Relaxed structures from a DFT study of a free-standing 0.78 nm thick (10-10) film of Cu2Al3 (P-3m1); 7 atomic layers, both faces Al-terminated

They can include metastable forms, forms that only their symmetry keeps from distorting, and reference structures, such as a clean host or a free molecule. Many lattices were held, and may come from another functional.

A film (7 Al and 4 Cu atoms), relaxed in PBEsol:
11
Lattice="4.0963 0 0 0 4.9895 0 0 0 22.1" pbc="T T F"
Al 0 4.891 7.396
Al 2.048 1.794 8.526
Cu 2.048 4.283 8.654
Cu 0 0.761 9.828
Al 0 3.226 9.847
Al 2.048 0 11.05
Al 0 1.764 12.253
Cu 0 4.228 12.272
Cu 2.048 0.707 13.446
Al 2.048 3.195 13.574
Al 0 0.098 14.704

A film (7 Al and 4 Cu atoms), relaxed in r2SCAN:
11
Lattice="4.0963 0 0 0 4.9895 0 0 0 22.1" pbc="T T F"
Al 0 4.966 7.423
Al 2.048 1.787 8.556
Cu 2.048 4.274 8.65
Al 0 3.238 9.828
Cu 0 0.782 9.851
Al 2.048 0 11.05
Cu 0 4.208 12.249
Al 0 1.751 12.272
Cu 2.048 0.716 13.45
Al 2.048 3.202 13.544
Al 0 0.024 14.677
